Compound; Space group; Case; Functional; Result
iridium yttrium fluoride IrYF6; R-3, #148; -; SevenNet-0 (machine-learned potential); lowest ω_opt(Γ) (< 0 if imaginary) 92.95 cm^-1
Ag-La-Zr compound Ag3LaZr2; P4/mmm, #123; -; PBEsol; lowest ω_opt(Γ) (< 0 if imaginary) 63.23 cm^-1
Ba4Al6O12S; I-43m; -; PBEsol; lowest ω_opt(Γ) (< 0 if imaginary) 79.69 cm^-1
Mo-Rh-Al compound MoRh2Al5; Cm, #8; -; PET-OMAD-S (machine-learned potential); lowest ω_opt(Γ) (< 0 if imaginary) 71.95 cm^-1
ZnMgSeTe; R3m, #160; -; AM05; lowest ω_opt(Γ) (< 0 if imaginary) 37.09 cm^-1
C13H11Br2N2Sb; Cm, #8; at 2 GPa; PBEsol; "lowest ω_opt(Γ) (< 0 if imaginary) 56.02 cm^-1; mean electronic dielectric constant ε_∞ 4.127; zero-frequency electronic refractive index (directional average) 2.032"
Rh-Fe compound Rh8Fe; I4/mmm, #139; -; SevenNet-l3i5 (machine-learned potential); lowest ω_opt(Γ) (< 0 if imaginary) 87.36 cm^-1
Sr2ReCdO6; Fm-3m; -; PBEsol; lowest ω_opt(Γ) (< 0 if imaginary) -183.0 cm^-1